Relaxed structures from a DFT study of interstitial O near the interface of SiO2 on 4H-SiC(11-20)

They can include metastable forms and reference structures, such as a clean host or a free molecule. Learned potentials proposed many of the starting structures, and made any amorphous part.

A periodic cell (C80H4O58Si106, charge -1, net moment 1 μB), relaxed in r2SCAN:
248
Lattice="10.6618 0 0 0 10.0772 0 0.455 0.5969 26.1351" pbc="T T T"
C 8.095 2.128 0.504
Si 2.793 0.173 0.613
C 2.799 2.093 0.59
C 4.543 7.089 0.645
C 6.413 9.531 0.602
Si 8.111 0.225 0.7
Si 4.56 5.198 0.693
C 10.04 7.238 0.721
Si 6.335 7.638 0.651
C 1.076 9.531 0.74
Si 1 2.649 0.764
Si 6.319 2.74 0.752
C 0.922 4.544 0.755
C 6.327 4.612 0.791
Si 9.912 5.368 0.766
Si 1.166 7.686 0.872
Si 5.436 0.163 2.14
Si 9.007 2.747 2.124
Si 0.116 0.188 2.211
C 0.102 2.071 2.249
C 5.447 2.053 2.235
Si 3.682 2.685 2.175
C 3.67 4.567 2.207
C 9.017 4.636 2.242
C 7.261 7.121 2.2
Si 3.709 7.729 2.235
Si 9.035 7.787 2.217
C 3.665 9.63 2.173
C 9.005 9.673 2.209
Si 1.897 5.179 2.267
Si 7.24 5.238 2.286
C 1.97 7.047 2.351
Si 2.788 0.181 3.726
Si 8.115 0.212 3.743
C 2.779 2.073 3.721
C 8.119 2.104 3.701
Si 4.568 5.216 3.749
C 4.599 7.115 3.75
Si 6.366 7.751 3.741
C 1.015 9.625 3.744
C 6.344 9.633 3.701
Si 0.999 2.697 3.783
Si 6.338 2.699 3.761
C 1.002 4.577 3.793
C 6.339 4.587 3.779
Si 9.897 5.23 3.783
C 9.902 7.13 3.761
Si 1.023 7.736 3.807
Si 0.119 0.183 5.292
Si 5.451 0.188 5.266
C 0.112 2.073 5.309
C 5.45 2.079 5.292
Si 3.67 2.702 5.269
Si 9.003 2.71 5.276
C 3.676 4.589 5.268
C 9.006 4.598 5.305
Si 1.902 5.216 5.315
Si 7.23 5.228 5.3
C 1.907 7.113 5.327
C 7.239 7.123 5.28
Si 3.683 7.743 5.28
Si 9.01 7.752 5.296
C 3.675 9.63 5.266
C 9.002 9.641 5.277
Si 2.785 0.186 6.812
Si 8.114 0.189 6.82
C 2.778 2.078 6.807
C 8.111 2.083 6.818
Si 1.003 2.704 6.845
Si 6.336 2.707 6.835
C 1.012 4.591 6.846
C 6.342 4.595 6.821
Si 4.568 5.226 6.79
Si 9.903 5.226 6.839
C 4.57 7.12 6.805
C 9.898 7.123 6.831
Si 6.346 7.748 6.814
C 1.006 9.632 6.834
C 6.338 9.635 6.807
Si 1.012 7.744 6.85
Si 3.664 2.702 8.343
C 3.675 4.589 8.301
Si 7.243 5.223 8.345
C 7.235 7.122 8.347
Si 3.677 7.75 8.338
C 3.669 9.634 8.345
C 5.44 2.081 8.37
C 10.772 2.083 8.393
Si 8.996 2.711 8.366
C 9.018 4.598 8.365
Si 1.902 5.223 8.379
C 1.902 7.119 8.382
Si 9.008 7.748 8.368
C 8.998 9.636 8.363
Si 5.443 10.266 8.35
Si 10.775 10.266 8.381
Si 4.575 5.23 9.8
C 2.763 2.067 9.873
C 8.104 2.084 9.91
Si 0.995 2.704 9.946
Si 6.329 2.715 9.908
C 1.021 4.589 9.934
C 6.358 4.601 9.864
Si 9.921 5.225 9.896
C 4.572 7.126 9.853
C 9.906 7.12 9.905
Si 1.014 7.742 9.921
Si 6.35 7.754 9.879
C 0.995 9.632 9.922
C 6.328 9.643 9.897
Si 2.769 10.257 9.886
Si 8.111 10.266 9.904
C 3.674 4.588 11.273
Si 3.641 2.707 11.385
Si 8.99 2.704 11.449
C 9.058 4.592 11.43
Si 7.296 5.234 11.369
C 7.27 7.132 11.405
Si 3.668 7.75 11.38
Si 9.038 7.751 11.45
C 3.647 9.634 11.427
C 8.993 9.636 11.444
Si 5.415 10.278 11.435
C 5.413 2.092 11.467
C 10.758 2.081 11.519
Si 1.914 5.216 11.488
C 1.9 7.113 11.462
Si 10.769 10.259 11.476
Si 4.713 5.239 12.636
C 4.634 7.069 12.825
C 2.716 2.068 12.935
C 6.412 4.595 12.855
Si 6.357 7.776 12.909
C 8.048 2.058 12.972
Si 6.304 2.722 13.024
Si 9.914 5.23 12.998
C 9.918 7.117 13.025
Si 1.057 7.712 13.041
C 0.983 9.614 13.033
C 6.28 9.661 12.97
Si 8.058 10.245 12.969
Si 2.75 10.251 12.983
Si 0.977 2.729 13.09
C 1.063 4.611 13.119
O 3.942 4.477 13.819
Si 3.59 2.892 14.3
Si 8.902 2.734 14.434
Si 7.131 5.296 14.411
Si 3.831 7.633 14.363
C 3.689 9.493 14.44
C 8.901 4.618 14.475
C 7.173 7.163 14.472
Si 8.928 7.718 14.521
C 8.939 9.57 14.462
Si 10.661 10.202 14.537
C 10.654 2.037 14.625
C 5.275 2.087 14.63
C 2.075 7.114 14.571
Si 5.392 10.244 14.554
Si 1.873 5.191 14.841
H 8.438 9.955 15.358
O 6.09 4.951 15.612
O 4.702 7.275 15.732
C 2.987 3.865 15.756
O 2.995 9.52 15.751
O 6.143 9.484 15.822
O 8.333 2.306 15.932
O 0.666 5.193 15.929
O 9.464 6.971 15.918
Si 1.783 8.381 15.948
O 0.508 9.391 15.874
O 5.495 2.572 16.015
Si 9.743 5.358 15.959
Si 6.235 7.834 15.954
O 10.87 2.464 16.052
Si 4.843 4.096 16.234
H 2.473 3.437 16.616
Si 9.504 2.816 16.952
O 9.319 4.427 17.239
O 1.727 7.583 17.345
O 6.895 7.484 17.414
O 4.702 4.734 17.696
O 9.457 2.079 18.36
Si 1.823 7.725 18.939
Si 7.2 8.062 18.911
O 8.663 8.788 18.967
Si 4.739 4.255 19.203
O 3.401 7.982 19.211
O 5.936 9.041 19.207
O 4.119 2.785 19.332
O 0.706 8.825 19.365
O 6.292 4.22 19.583
O 3.744 10.397 19.611
O 1.525 6.387 19.812
Si 4.464 8.998 19.866
Si 9.328 2.057 19.962
Si 9.902 9.137 19.978
O 3.897 5.254 20.122
O 7.237 6.989 20.127
O 1.786 2.001 20.235
Si 3.37 1.715 20.251
O 9.816 0.605 20.407
O 7.829 2.322 20.484
O 10.235 3.177 20.686
Si 6.989 3.625 20.904
Si 2.535 5.673 20.869
Si 1.04 2.957 21.306
O 9.772 8.358 21.379
O 4.615 8.644 21.432
O 1.773 4.385 21.455
O 7.837 4.848 21.506
Si 7.211 6.334 21.615
O 3.764 1.746 21.81
O 5.843 3.267 21.958
O 3.023 6.633 22.083
O 5.684 6.357 22.172
Si 4.439 7.369 22.41
Si 5.004 2.151 22.743
O 8.107 7.049 22.749
O 1.022 2.272 22.783
Si 9.027 8.368 22.805
O 5.916 0.864 22.989
O 8.063 9.625 23.084
Si 7.228 0.656 23.916
O 8.066 2.048 23.911
O 4.451 7.906 23.924
O 10.04 3.769 24.021
O 10.16 8.289 23.958
O 4.476 2.785 24.11
Si 0.856 3.126 24.152
O 2.219 4.019 24.324
O 7.592 4.575 24.421
Si 8.642 3.318 24.738
Si 3.615 3.657 25.14
O 7.445 7.435 25.45
Si 3.964 8.37 25.381
Si 10.3 8.995 25.399
O 6.488 10.463 25.359
O 4.319 5.088 25.5
Si 7.763 5.811 25.49
O 0.962 9.972 25.509
O 3.866 10.009 25.468
O 9.139 10.128 25.502
O 0.748 2.46 25.627
H 6.015 2.898 25.718
O 9.375 5.665 25.655
O 2.471 7.762 25.684
H 1.904 5.534 26.019

A periodic cell (C80H4O58Si106, charge -1, net moment 1 μB), relaxed in r2SCAN:
248
Lattice="10.6618 0 0 0 10.0772 0 0.455 0.5969 26.1351" pbc="T T T"
C 8.097 2.13 0.508
Si 2.796 0.174 0.612
C 2.802 2.095 0.589
C 4.547 7.093 0.645
C 6.417 9.532 0.61
Si 8.115 0.227 0.704
Si 4.564 5.201 0.696
C 10.044 7.24 0.725
Si 6.339 7.638 0.653
C 1.079 9.532 0.745
Si 1.003 2.651 0.76
Si 6.322 2.742 0.752
C 0.923 4.548 0.759
C 6.33 4.614 0.794
Si 9.913 5.37 0.767
Si 1.17 7.688 0.872
Si 5.439 0.168 2.148
Si 9.008 2.747 2.125
Si 0.117 0.189 2.213
C 0.104 2.073 2.249
C 5.45 2.056 2.238
Si 3.684 2.687 2.175
C 3.675 4.57 2.213
C 9.018 4.638 2.247
C 7.265 7.123 2.205
Si 3.712 7.73 2.234
Si 9.04 7.788 2.22
C 3.667 9.633 2.178
C 9.008 9.675 2.214
Si 1.902 5.18 2.27
Si 7.24 5.241 2.289
C 1.975 7.05 2.353
Si 2.79 0.186 3.732
Si 8.117 0.213 3.745
C 2.78 2.077 3.722
C 8.119 2.106 3.702
Si 6.371 7.75 3.748
C 1.018 9.627 3.747
C 6.347 9.634 3.706
Si 0.999 2.698 3.782
Si 6.338 2.7 3.767
C 1.005 4.58 3.795
C 6.338 4.59 3.786
Si 4.567 5.218 3.755
Si 9.9 5.231 3.789
C 4.603 7.117 3.751
C 9.907 7.133 3.765
Si 1.027 7.737 3.808
Si 0.121 0.186 5.297
Si 5.452 0.186 5.27
C 0.113 2.077 5.307
C 5.449 2.079 5.294
Si 3.67 2.702 5.276
Si 9.002 2.712 5.279
C 3.674 4.592 5.278
C 9.007 4.599 5.307
Si 1.901 5.221 5.32
Si 7.231 5.227 5.311
C 1.911 7.117 5.327
C 7.244 7.124 5.285
Si 3.688 7.744 5.286
Si 9.014 7.753 5.302
C 3.676 9.632 5.268
C 9.001 9.644 5.282
Si 2.784 0.189 6.818
Si 8.115 0.192 6.829
C 2.778 2.081 6.81
C 8.111 2.086 6.818
Si 6.333 2.707 6.84
C 1.007 4.593 6.847
C 6.34 4.596 6.829
Si 4.565 5.226 6.812
Si 9.898 5.228 6.845
C 4.574 7.122 6.806
C 9.903 7.125 6.833
Si 6.348 7.748 6.822
C 1.006 9.634 6.832
C 6.338 9.636 6.81
Si 1.001 2.705 6.852
Si 1.017 7.746 6.857
C 3.67 4.593 8.322
C 7.24 7.124 8.349
Si 3.68 7.75 8.342
C 3.667 9.639 8.348
Si 5.444 0.19 8.362
C 5.44 2.085 8.374
C 10.771 2.083 8.39
Si 3.66 2.706 8.36
Si 8.997 2.709 8.375
C 9.008 4.598 8.367
Si 1.897 5.224 8.389
Si 7.236 5.228 8.362
C 1.906 7.122 8.38
Si 9.014 7.748 8.376
C 8.999 9.637 8.363
Si 10.776 10.267 8.384
Si 4.564 5.227 9.838
C 4.577 7.124 9.844
C 2.765 2.086 9.887
C 8.1 2.084 9.908
Si 6.324 2.711 9.929
C 1.009 4.595 9.925
C 6.345 4.6 9.877
Si 9.905 5.225 9.912
C 9.913 7.122 9.903
Si 1.022 7.744 9.93
Si 6.353 7.75 9.889
C 0.998 9.637 9.917
C 6.33 9.64 9.897
Si 2.769 10.277 9.895
Si 8.11 10.266 9.912
Si 0.992 2.708 9.951
C 3.676 4.589 11.329
Si 3.649 2.714 11.44
C 9.023 4.594 11.435
Si 7.253 5.226 11.41
C 7.282 7.126 11.402
Si 3.681 7.774 11.369
C 3.651 9.646 11.412
C 8.995 9.638 11.443
Si 5.42 10.279 11.442
C 5.417 2.088 11.47
C 10.751 2.083 11.508
Si 8.98 2.708 11.459
Si 1.907 5.218 11.487
C 1.915 7.119 11.455
Si 9.046 7.748 11.454
Si 10.772 10.264 11.48
Si 4.62 5.324 12.734
C 4.679 7.163 12.772
C 2.724 2.057 12.929
C 6.319 4.601 12.903
Si 6.383 7.794 12.906
C 8.036 2.078 12.982
Si 9.925 5.227 12.99
C 9.927 7.115 13.009
C 0.983 9.614 13.018
C 6.309 9.667 12.963
Si 2.749 10.238 12.984
Si 8.072 10.262 12.977
Si 0.999 2.737 13.076
Si 6.257 2.719 13.055
C 1.056 4.602 13.061
Si 1.067 7.713 13.051
O 3.651 5.125 13.966
Si 3.83 7.609 14.344
Si 8.921 2.748 14.435
Si 7.139 5.29 14.425
C 3.716 9.477 14.445
C 8.916 4.624 14.465
C 7.196 7.155 14.47
Si 8.955 7.711 14.519
C 8.959 9.569 14.459
Si 10.681 10.214 14.53
C 5.299 2.026 14.644
C 10.671 2.044 14.605
Si 3.397 2.29 14.642
C 2.056 7.153 14.556
Si 5.429 10.201 14.563
Si 2.067 5.153 14.713
H 8.459 9.95 15.358
O 6.104 4.902 15.61
C 3.03 3.768 15.709
O 4.721 7.248 15.707
O 0.77 5.159 15.781
O 3.054 9.466 15.775
O 6.176 9.45 15.83
O 8.373 2.336 15.944
Si 9.866 5.356 15.907
O 9.539 6.966 15.892
Si 6.244 7.801 15.95
Si 1.789 8.381 15.93
O 0.547 9.439 15.873
O 10.913 2.441 16.033
O 5.536 2.517 16.015
Si 4.84 4.033 16.182
H 2.543 3.404 16.62
Si 9.571 2.834 16.94
O 9.449 4.448 17.214
O 1.701 7.589 17.337
O 6.902 7.447 17.414
O 4.694 4.685 17.651
O 9.507 2.102 18.353
Si 1.805 7.73 18.924
Si 7.198 8.048 18.901
O 8.655 8.785 18.961
Si 4.73 4.259 19.167
O 3.383 7.984 19.208
O 5.928 9.022 19.188
O 4.132 2.784 19.352
O 0.697 8.834 19.37
O 6.279 4.255 19.578
O 3.751 10.396 19.616
O 1.506 6.396 19.811
Si 9.334 2.068 19.946
Si 4.459 8.99 19.852
Si 9.891 9.143 19.971
O 3.882 5.267 20.076
O 7.241 6.995 20.137
O 1.787 1.996 20.237
Si 3.372 1.713 20.253
O 9.795 0.609 20.403
O 7.826 2.34 20.442
O 10.233 3.176 20.704
Si 2.531 5.676 20.845
Si 6.983 3.634 20.88
Si 1.045 2.959 21.301
O 1.783 4.384 21.447
O 9.759 8.369 21.378
O 4.623 8.635 21.421
O 7.836 4.844 21.507
Si 7.213 6.33 21.616
O 3.757 1.742 21.818
O 5.852 3.255 21.945
O 3.029 6.623 22.071
O 5.688 6.35 22.182
Si 4.44 7.363 22.398
Si 5.003 2.154 22.735
O 1.03 2.277 22.786
O 8.111 7.039 22.758
Si 9.022 8.365 22.804
O 5.906 0.863 23.003
O 8.053 9.615 23.104
Si 7.219 0.653 23.921
O 8.065 2.041 23.921
O 4.445 7.905 23.917
O 10.04 3.769 24.026
O 10.16 8.291 23.959
O 4.485 2.8 24.105
Si 0.858 3.129 24.15
O 2.218 4.026 24.333
O 7.59 4.572 24.428
Si 8.642 3.315 24.736
Si 3.619 3.662 25.135
Si 3.967 8.37 25.373
Si 10.303 8.995 25.397
O 6.485 10.465 25.372
O 4.321 5.09 25.508
Si 7.765 5.811 25.489
O 7.449 7.436 25.456
O 0.966 9.973 25.516
O 3.869 10.009 25.471
O 9.145 10.128 25.513
O 0.751 2.461 25.627
H 6.015 2.895 25.722
O 9.377 5.666 25.658
O 2.474 7.763 25.687
H 1.903 5.538 26.022

A periodic cell (C80H4O58Si106, charge -2), relaxed in r2SCAN:
248
Lattice="10.6618 0 0 0 10.0772 0 0.455 0.5969 26.1351" pbc="T T T"
C 8.097 2.128 0.499
Si 2.794 0.171 0.613
C 2.801 2.093 0.588
C 4.539 7.086 0.642
C 6.408 9.535 0.593
Si 8.111 0.223 0.698
Si 4.561 5.197 0.694
C 10.037 7.239 0.717
Si 6.329 7.643 0.652
C 1.074 9.531 0.73
Si 1.005 2.649 0.767
Si 6.32 2.739 0.754
C 0.924 4.543 0.75
C 6.327 4.611 0.79
Si 9.914 5.368 0.767
Si 1.164 7.686 0.871
Si 5.435 0.156 2.132
Si 9.01 2.747 2.124
Si 0.121 0.188 2.205
C 5.449 2.049 2.233
C 0.106 2.069 2.247
Si 3.685 2.683 2.177
C 3.67 4.566 2.205
C 9.019 4.635 2.238
C 7.258 7.121 2.194
Si 3.711 7.732 2.236
Si 9.031 7.788 2.217
C 3.666 9.628 2.166
C 9.006 9.673 2.202
Si 1.896 5.179 2.267
Si 7.242 5.239 2.286
C 1.966 7.047 2.348
Si 2.788 0.178 3.719
Si 8.114 0.212 3.745
C 2.783 2.071 3.72
C 8.124 2.104 3.699
Si 4.569 5.217 3.749
C 4.594 7.114 3.748
Si 6.36 7.755 3.734
C 1.015 9.625 3.738
C 6.343 9.635 3.698
Si 1.003 2.695 3.784
Si 6.341 2.698 3.759
C 1.001 4.576 3.792
C 6.342 4.588 3.775
Si 9.896 5.231 3.781
C 9.896 7.13 3.757
Si 1.019 7.738 3.807
Si 0.12 0.178 5.288
Si 5.455 0.19 5.266
C 0.115 2.07 5.307
C 5.454 2.08 5.29
Si 3.674 2.702 5.268
Si 9.007 2.709 5.277
C 3.679 4.589 5.266
C 9.007 4.598 5.303
Si 1.905 5.216 5.313
Si 7.229 5.231 5.298
C 1.902 7.112 5.324
C 7.233 7.125 5.276
Si 3.679 7.745 5.278
Si 9.006 7.755 5.295
C 3.675 9.631 5.263
C 9.004 9.64 5.273
Si 2.789 0.187 6.813
Si 8.115 0.186 6.816
C 2.781 2.078 6.806
C 8.114 2.081 6.817
Si 1.006 2.704 6.843
Si 6.339 2.707 6.835
C 1.016 4.591 6.843
C 6.344 4.595 6.819
Si 4.57 5.228 6.788
Si 9.905 5.226 6.838
C 4.566 7.122 6.802
C 9.893 7.123 6.829
Si 1.008 7.747 6.846
Si 6.344 7.751 6.813
C 1.008 9.633 6.832
C 6.34 9.635 6.805
Si 3.668 2.701 8.343
C 3.677 4.59 8.301
Si 7.246 5.222 8.344
C 7.231 7.122 8.345
Si 3.674 7.754 8.338
C 3.671 9.634 8.345
Si 5.444 10.264 8.348
Si 10.778 0.191 8.382
C 5.442 2.079 8.369
C 10.776 2.084 8.392
Si 8.998 2.712 8.364
C 9.022 4.598 8.364
Si 1.903 5.225 8.376
C 1.898 7.12 8.379
Si 9.004 7.749 8.365
C 9 9.637 8.363
Si 4.579 5.231 9.801
C 2.766 2.065 9.873
C 8.107 2.085 9.91
Si 0.999 2.703 9.945
Si 6.332 2.715 9.905
C 1.024 4.589 9.933
C 6.363 4.6 9.861
Si 9.923 5.227 9.893
C 4.569 7.127 9.851
C 9.904 7.12 9.903
Si 1.015 7.744 9.919
Si 6.347 7.757 9.876
C 0.998 9.632 9.922
C 6.328 9.644 9.9
Si 2.772 10.253 9.885
Si 8.114 10.266 9.905
C 3.678 4.588 11.274
Si 3.644 2.707 11.384
Si 8.993 2.703 11.448
C 9.061 4.591 11.43
Si 7.296 5.236 11.365
C 7.268 7.132 11.402
Si 3.667 7.753 11.376
Si 9.036 7.754 11.447
C 3.647 9.636 11.433
C 8.996 9.637 11.444
Si 5.416 10.279 11.443
C 5.417 2.093 11.469
C 10.762 2.081 11.518
Si 1.918 5.216 11.486
C 1.898 7.112 11.461
Si 10.771 10.26 11.471
Si 4.718 5.24 12.633
C 4.635 7.071 12.824
C 2.717 2.07 12.938
C 6.416 4.594 12.855
Si 6.361 7.778 12.905
C 8.051 2.055 12.972
Si 6.306 2.72 13.028
Si 9.916 5.23 12.995
C 9.917 7.117 13.023
Si 1.057 7.715 13.037
C 0.987 9.615 13.034
C 6.287 9.659 12.976
Si 8.063 10.241 12.97
Si 2.756 10.254 12.99
Si 0.979 2.729 13.088
C 1.066 4.612 13.119
O 3.954 4.473 13.821
Si 3.593 2.887 14.301
Si 8.903 2.733 14.431
Si 7.134 5.293 14.408
Si 3.832 7.637 14.358
C 3.691 9.498 14.449
C 8.906 4.619 14.475
C 7.175 7.161 14.471
Si 8.929 7.719 14.516
C 8.944 9.571 14.467
Si 5.395 10.247 14.55
Si 10.667 10.202 14.535
C 10.657 2.037 14.625
C 5.279 2.086 14.627
C 2.075 7.116 14.569
Si 1.875 5.194 14.835
H 8.445 9.955 15.363
O 6.098 4.955 15.618
O 4.703 7.271 15.728
C 2.99 3.873 15.753
O 3.009 9.507 15.775
O 6.142 9.483 15.825
O 8.337 2.309 15.935
O 0.671 5.195 15.928
O 9.466 6.971 15.917
Si 6.235 7.834 15.945
Si 1.786 8.38 15.945
O 0.516 9.395 15.878
O 5.493 2.577 16.023
Si 9.747 5.36 15.953
O 10.875 2.463 16.058
Si 4.844 4.101 16.227
H 2.475 3.445 16.613
Si 9.509 2.821 16.949
O 9.326 4.431 17.241
O 1.721 7.577 17.343
O 6.891 7.483 17.412
O 4.699 4.74 17.693
O 9.457 2.085 18.361
Si 1.82 7.725 18.932
Si 7.197 8.063 18.903
O 8.66 8.79 18.966
Si 4.738 4.257 19.195
O 3.398 7.982 19.209
O 5.934 9.043 19.207
O 4.121 2.785 19.33
O 0.705 8.827 19.363
O 6.291 4.222 19.579
O 3.741 10.397 19.609
O 1.523 6.388 19.81
Si 4.461 8.999 19.863
Si 9.327 2.059 19.96
Si 9.901 9.138 19.975
O 3.894 5.252 20.119
O 7.234 6.99 20.12
Si 3.372 1.717 20.25
O 1.788 2.004 20.236
O 9.813 0.605 20.405
O 7.828 2.326 20.484
O 10.235 3.176 20.689
Si 6.987 3.629 20.902
Si 2.533 5.673 20.865
Si 1.04 2.957 21.309
O 9.776 8.355 21.374
O 4.61 8.646 21.43
O 1.77 4.387 21.452
O 7.836 4.853 21.5
Si 7.207 6.338 21.609
O 3.769 1.746 21.808
O 5.837 3.276 21.952
O 3.021 6.634 22.078
O 5.679 6.359 22.164
Si 4.435 7.371 22.411
Si 5.008 2.154 22.741
O 8.101 7.058 22.739
O 1.024 2.272 22.783
Si 9.027 8.372 22.801
O 5.93 0.872 22.972
O 8.072 9.636 23.064
Si 7.239 0.663 23.909
O 8.075 2.058 23.898
O 4.446 7.904 23.922
O 10.046 3.772 24.018
O 10.156 8.286 23.954
O 4.478 2.784 24.106
Si 0.86 3.128 24.155
O 2.227 4.016 24.316
O 7.597 4.58 24.416
Si 8.647 3.323 24.741
Si 3.62 3.656 25.143
O 6.493 10.469 25.342
O 7.44 7.434 25.445
Si 3.961 8.368 25.384
Si 10.296 8.995 25.398
O 4.322 5.088 25.494
Si 7.762 5.812 25.494
O 0.96 9.968 25.494
O 3.863 10.006 25.46
O 9.134 10.13 25.491
O 0.752 2.46 25.625
H 6.018 2.907 25.713
O 9.376 5.665 25.654
O 2.466 7.759 25.68
H 1.908 5.533 26.016

A periodic cell (C80H4O58Si106), relaxed in r2SCAN:
248
Lattice="10.6618 0 0 0 10.0772 0 0.455 0.5969 26.1351" pbc="T T T"
C 8.102 2.131 0.506
Si 2.799 0.175 0.611
C 2.805 2.094 0.59
C 4.553 7.093 0.647
Si 6.344 7.639 0.649
C 6.422 9.532 0.606
Si 8.119 0.229 0.699
Si 6.327 2.742 0.747
Si 4.569 5.201 0.69
C 10.05 7.24 0.724
C 1.084 9.532 0.745
Si 1.006 2.65 0.758
C 0.928 4.547 0.757
C 6.335 4.614 0.79
Si 9.919 5.371 0.762
Si 1.175 7.688 0.87
Si 5.444 0.168 2.142
Si 9.013 2.748 2.119
Si 0.121 0.19 2.21
C 0.108 2.073 2.248
C 5.454 2.056 2.235
Si 3.689 2.687 2.17
C 3.679 4.57 2.208
C 9.023 4.639 2.244
C 7.27 7.123 2.204
Si 3.716 7.73 2.232
Si 9.044 7.789 2.216
C 3.671 9.633 2.178
C 9.012 9.675 2.212
Si 1.907 5.18 2.265
Si 7.245 5.241 2.282
C 1.98 7.05 2.354
Si 2.794 0.185 3.727
Si 8.121 0.213 3.74
C 2.785 2.076 3.72
C 8.124 2.106 3.7
Si 4.572 5.218 3.745
Si 6.375 7.751 3.742
C 1.022 9.627 3.748
C 6.351 9.634 3.704
Si 1.004 2.698 3.776
Si 6.343 2.701 3.759
C 1.01 4.579 3.794
C 6.343 4.59 3.782
Si 9.905 5.231 3.782
C 4.608 7.117 3.752
C 9.911 7.133 3.765
Si 1.03 7.737 3.805
Si 0.124 0.186 5.292
Si 5.455 0.186 5.262
C 0.118 2.077 5.307
C 5.453 2.079 5.29
Si 3.675 2.702 5.265
Si 9.008 2.712 5.271
C 3.679 4.591 5.269
C 9.013 4.599 5.304
Si 1.906 5.221 5.314
Si 7.238 5.227 5.3
C 1.915 7.117 5.33
C 7.248 7.124 5.285
Si 3.692 7.744 5.282
Si 9.018 7.753 5.296
C 3.68 9.631 5.268
C 9.005 9.644 5.281
Si 2.786 0.186 6.81
Si 8.118 0.192 6.822
C 2.782 2.079 6.804
C 8.116 2.086 6.816
Si 1.006 2.704 6.845
Si 6.339 2.707 6.828
C 1.013 4.592 6.848
C 6.347 4.596 6.821
Si 4.572 5.226 6.792
Si 9.904 5.228 6.837
C 4.578 7.121 6.809
C 9.906 7.125 6.835
Si 6.352 7.749 6.815
C 1.009 9.633 6.834
C 6.342 9.637 6.808
Si 1.02 7.745 6.852
Si 3.667 2.704 8.34
C 3.678 4.59 8.3
Si 7.244 5.23 8.345
C 7.242 7.126 8.35
Si 3.683 7.75 8.34
C 3.671 9.636 8.348
Si 5.448 0.191 8.352
C 5.446 2.085 8.369
C 10.775 2.082 8.391
Si 9.002 2.71 8.365
C 9.018 4.598 8.366
Si 1.907 5.223 8.382
C 1.908 7.12 8.386
Si 9.016 7.748 8.371
C 9.002 9.637 8.364
Si 10.778 10.265 8.379
Si 4.573 5.232 9.798
C 2.765 2.072 9.872
C 8.107 2.086 9.906
Si 0.994 2.704 9.943
Si 6.332 2.714 9.912
C 1.023 4.591 9.934
C 6.358 4.604 9.866
Si 9.922 5.224 9.901
C 4.578 7.127 9.857
C 9.91 7.12 9.909
Si 1.017 7.742 9.925
Si 6.356 7.755 9.882
C 0.996 9.634 9.923
C 6.331 9.644 9.896
Si 2.77 10.261 9.887
Si 8.112 10.266 9.904
C 3.676 4.59 11.273
Si 3.645 2.706 11.387
Si 8.991 2.706 11.448
C 9.058 4.594 11.431
Si 7.3 5.234 11.375
C 7.273 7.133 11.408
Si 3.672 7.749 11.385
C 3.65 9.635 11.425
C 8.992 9.637 11.446
Si 5.418 10.277 11.431
C 5.416 2.092 11.463
C 10.76 2.083 11.517
Si 1.913 5.222 11.491
C 1.904 7.116 11.464
Si 9.042 7.751 11.455
Si 10.77 10.259 11.481
Si 4.707 5.24 12.648
C 4.636 7.069 12.829
C 2.72 2.069 12.931
C 6.408 4.6 12.854
Si 6.357 7.776 12.917
C 8.049 2.063 12.971
Si 6.304 2.725 13.02
Si 9.913 5.233 13.003
C 9.92 7.118 13.029
Si 1.06 7.712 13.048
C 0.983 9.615 13.032
C 6.276 9.663 12.968
Si 2.749 10.249 12.98
Si 8.056 10.249 12.972
Si 0.978 2.729 13.091
C 1.062 4.611 13.116
O 3.927 4.482 13.819
Si 3.589 2.896 14.301
Si 8.907 2.734 14.437
Si 7.13 5.301 14.415
Si 3.832 7.632 14.371
C 3.689 9.493 14.437
C 8.898 4.618 14.476
C 7.174 7.167 14.476
Si 8.93 7.719 14.529
C 8.937 9.572 14.461
Si 10.66 10.202 14.54
C 10.658 2.038 14.623
C 5.275 2.09 14.631
C 2.077 7.112 14.575
Si 5.391 10.243 14.56
Si 1.874 5.189 14.849
H 8.437 9.958 15.357
O 6.083 4.943 15.604
O 4.705 7.279 15.736
O 2.987 9.53 15.738
C 2.986 3.855 15.76
O 6.146 9.488 15.821
O 8.337 2.302 15.93
O 0.663 5.192 15.926
O 9.464 6.97 15.921
O 0.505 9.387 15.872
O 10.873 2.468 16.045
O 5.498 2.566 16.012
Si 9.74 5.357 15.966
Si 6.237 7.838 15.966
Si 1.783 8.381 15.954
Si 4.845 4.09 16.245
H 2.474 3.425 16.621
Si 9.507 2.811 16.956
O 9.316 4.421 17.239
O 1.734 7.585 17.348
O 6.901 7.487 17.417
O 4.704 4.731 17.7
O 9.472 2.071 18.358
Si 1.827 7.727 18.946
Si 7.204 8.068 18.919
O 8.667 8.793 18.967
Si 4.741 4.252 19.211
O 3.408 7.976 19.212
O 5.936 9.045 19.203
O 4.142 2.772 19.325
O 0.709 8.828 19.364
O 6.294 4.236 19.589
O 3.734 10.39 19.616
O 1.524 6.389 19.816
Si 4.466 8.998 19.868
Si 9.334 2.056 19.963
Si 9.906 9.138 19.981
O 3.885 5.239 20.126
O 7.242 6.996 20.134
Si 3.376 1.717 20.249
O 1.796 2.022 20.229
O 9.82 0.605 20.413
O 7.831 2.325 20.47
O 10.236 3.178 20.687
Si 6.998 3.629 20.903
Si 2.53 5.674 20.877
Si 1.042 2.964 21.306
O 9.773 8.356 21.38
O 4.626 8.643 21.433
O 1.761 4.396 21.474
O 7.848 4.849 21.508
Si 7.218 6.332 21.619
O 3.77 1.752 21.809
O 5.858 3.264 21.961
O 3.029 6.636 22.085
O 5.69 6.352 22.176
Si 4.447 7.367 22.409
Si 5.011 2.152 22.74
O 1.027 2.27 22.782
O 8.113 7.045 22.758
Si 9.032 8.365 22.807
O 5.914 0.859 22.997
O 8.067 9.62 23.096
Si 7.228 0.652 23.917
O 8.068 2.043 23.919
O 4.462 7.905 23.925
O 10.045 3.769 24.022
O 10.169 8.288 23.96
O 4.485 2.787 24.111
Si 0.861 3.124 24.148
O 2.222 4.02 24.331
O 7.595 4.573 24.423
Si 8.647 3.317 24.733
Si 3.622 3.659 25.134
Si 3.974 8.372 25.377
Si 10.31 8.996 25.396
O 6.492 10.462 25.367
O 4.325 5.088 25.504
Si 7.771 5.812 25.485
O 7.455 7.437 25.454
O 0.972 9.973 25.516
O 3.876 10.011 25.473
O 9.151 10.128 25.51
O 0.752 2.459 25.627
H 6.019 2.892 25.719
O 9.382 5.666 25.655
O 2.481 7.763 25.688
H 1.909 5.536 26.019
